According to B3PW91, In-site Au (Au_{In}) in TlSe-type In₀.₅Ga₀.₅Te (25% Au) has a theoretical largest spacing between adjacent energy levels near the Fermi level of 0.644 eV and a theoretical HOMO-LUMO energy gap ΔE_HL of 0.644 eV.
At the HSE06 level, N-site O (O_{N}) in tetragonal AlScY₂N₄ in #82 (25% O) shows a theoretical largest spacing between adjacent energy levels near the Fermi level of 1.576 eV, a theoretical HOMO-LUMO energy gap ΔE_HL of 0.029 eV, a net spin magnetic moment per cell of 1 μ_B and a largest single-site spin moment (m_max) of 0.104 μ_B.
According to WC, a (110)-oriented surface of cubic Bi₂SnHg in #225 (10.8 Å film) has a theoretical energy gap of 0.00 eV.
According to PBEsol, neutral interstitial Al (Alᵢ) in orthorhombic Al₃Ga₄As₇ in #44 (28-atom cell, from the pure elements) has an E_form of 2.92 eV.